Computed values

Crystal & Space group & Functional & Result \\
\hline
Ni1 Si2 Y2 Zn1 & Pmm2 & DFT-r2SCAN & Ni–Si nearest-neighbor distance 2.25 angstrom; Zn–Si nearest-neighbor distance 2.37 angstrom; Y–Si nearest-neighbor distance 3.00 angstrom; Y–Ni nearest-neighbor distance 3.02 angstrom \\
Co1 Hf2 Ni1 & P4/mmm & DFT-r2SCAN & maximum ρλ over the transport axes 15.7 ×10⁻¹⁶ Ω m² \\